ScTeI (P3m1), sheet, 2 layers | r²SCAN-L | calculated smallest direct gap: 1.217 eV
Ba2Si3O8 (P21/c), (100) surface, 12.4 Å film | vdW-DF2 | calculated smallest direct gap: 3.540 eV
SnTe2 (Pa-3), (110) surface plane, t_film = 10.6 Å | GGA-PBEsol | calculated smallest direct gap: 0.594 eV
HfTeSe4 (P2/m), two-dimensional structure, 1L | HSE06+D3(BJ) | calculated smallest direct gap: 1.494 eV | hole mass (harmonic mean over directions): 0.273 m_e
BiAsSe (Pnma), (110) surface plane, t_film = 8.7 Å | mBEEF | calculated smallest direct gap: 1.194 eV
ordered Cd0.5Zn0.5S0.75Se0.25 (R3m), (11-20) surface plane, t_film = 4.0 Å | HISS | calculated smallest direct gap: 3.681 eV
CaTiO3 (R-3), (10-11) surface, 4.4 Å film | HSE06 hybrid DFT | calculated smallest direct gap: 4.940 eV [measured: bulk CaTiO3 (orthorhombic perovskite, Pnma): smallest direct gap 3.5 eV (Gamma-Gamma, approximate)]
MgHgSe2 (Cm) | HSE06 hybrid DFT | calculated smallest direct gap: 1.485 eV